Q: What does transition-state theory on rev-vdW-DF2//r2SCAN+rVV10 give for MoF6 adsorbed on a full inhibitor layer of ethanol (bound by EtOH + OH* → C2H5O* + H2O; 3.4 per nm²), less one molecule per cell, on OH-terminated amorphous SiO2 (4.1 OH nm⁻²) (cell footprint 1.45 nm², gas pressure set to 10 Pa) (remark: not checked against measurements; one patch of a glass that a learned potential made; the slab has a lower form; with estimated vibrations)?
A: The log10 of the equilibrium fractional coverage by the intact molecule at 400 °C, ignoring reactions is -10.3.